InAs1−xPx (x = 0.5)/InP on a (110) InP substrate by HSE06 + spin-orbit coupling -> conduction-band edge of InP above that of InAs0.5P0.5 0.181 eV, valence-band edge of InAs0.5P0.5 above that of InP 0.343 eV, calculated bandgap of InAs0.5P0.5 0.860 eV, calculated bandgap of InP 1.384 eV